DFT results

crystal	symmetry	system	method	remark	result
rhombohedral VSb3Se8	No. 166	isolated sheet, 2-layer	DFT-LDA	-	net moment 0.08 μB/atom
Li2TeI6	-	substitutional Sb impurity at the Te site in a sheet, substituted fraction x = 1/7	r2SCAN meta-GGA	-	computed widest gap near the Fermi level 1.792 eV; computed gap between filled and empty levels 0.268 eV
hcp yttrium	No. 194	Sc substitutional, substituted fraction x = 1/36	r2SCAN+rVV10+SOC	-	density of states within about 0.4 eV of the Fermi level 1.605 states/eV per atom
triclinic ordered Cd0.75Hg0.25S	No. 1	neutral vacant Cd site (site 4 of 6), relative to the pure elements, supercell of 32 atoms	DFT-LDA	doubtful: it includes the strain energy of another functional's geometry	defect formation energy 4.19 eV
LaAuBi2	P4/nmm	Lu substituting for La, 1 in 8	r2SCAN meta-GGA	-	lattice constant a 4.695 Å; lattice constant c 10.12 Å; mean distance from the doped site to its 12 nearest neighbours 3.326 Å; change in volume per atom -1.044 %
trigonal Cs2NaFeH6	No. 164	(11-20)-oriented surface, 12.3 Å thin film	DFT (PBEsol)	-	largest spin moment on one atom 1.013 μB
monoclinic Mg4Pd9AuP4	No. 8	dopants on mutually distant sites	DFT (PBEsol)	doubtful	interaction energy of the pair (negative for attraction) 0.712 eV
tetragonal Mn3Fe3Ni4	No. 123	(110)-oriented surface, 5.2 Å thin film	HSE06 hybrid DFT	-	density of states within about 0.2 eV of the Fermi level 0.168 states/eV per atom; spin polarisation near the Fermi level 26.24 %; largest spin moment on one atom 4.219 μB
monoclinic LiFePb2O6	No. 15	(001)-oriented surface, 8.5 Å thin film	r2SCAN meta-GGA	not the ground state	mean distance to the nearest neighbour 1.924 Å; distance between the film's outermost nuclei 7.201 Å; shortest distance between two atoms 1.756 Å
tetragonal MnPt8	No. 139	neutral antisite Mn on the Pt sublattice (next to 1 Mn and 11 Pt), calculated in a cell of 27 atoms	BEEF-vdW	doubtful	net spin moment of the cell 17.57 μB
trigonal Sc2CF2	No. 164	-	HSE12s	-	computed band gap 1.91 eV
MgCu2SiTe2S2	Pmn21	-	HSE06 hybrid DFT	-	energy of mixing from MgCu2SiS4 and MgCu2SiTe4 in the Pmn21 structure 56.80 meV/atom
ScV2Ga4	I4/mmm	(101) surface, 16.0 Å film	DFT (PBEsol)	-	density of states within about 0.2 eV of the Fermi level 0.751 states/eV per atom
tetragonal Co2PtNi	No. 139	neutral vacant Pt site, calculated in a cell of 36 atoms	r2SCAN+rVV10	-	density of states within about 0.4 eV of the Fermi level 0.842 states/eV per atom; spin polarisation near the Fermi level -66.29 %; net spin moment of the cell 45.52 μB; largest spin moment on one atom 2.128 μB
rutile vanadium dioxide	No. 136	substitutional Cd impurity at the vanadium site, substituted fraction x = 1/8	r2SCAN meta-GGA	doubtful: the average over energy may be far from the value at the Fermi level itself, and can even change the other way	density of states within about 0.4 eV of the Fermi level 0.232 states/eV per atom
hexagonal ScRuSi	-	substitutional Sn impurity at the Si site (9-fold site), substituted fraction x = 1/9	DFT (PBEsol)	-	substitution energy 1.20 eV